| Formula | Case | Functional | Remark | F···Y distance in the product between the atoms meant to bond [Å] | Product-state length of the new Si-O bond [Å] |
|---|---|---|---|---|---|
| bare bixbyite-type Y2O3(111) | ligand transfer O* + SiF4 → O-SiF3* + F*, which hands F to a top Y atom (originally bonded to 5 O), 1.94 nm² slab cell | r²SCAN+rVV10 | the ligand ends on another atom | 4.22 | 1.59 |